First-principles data

PBEsol gives a substitutional N impurity at the O site (NO) (site 3 of 6) in magnesium zinc oxide (MgZn₅O₆) (P3m1) (16.7% N substitution) a length of lattice vector a of 3.230 angstrom, a unit-cell edge length c of 15.98 angstrom, an average distance from the impurity site to the 4 nearest atoms of 2.014 angstrom and a ΔV/V (per-atom volumes) of 1.457 %.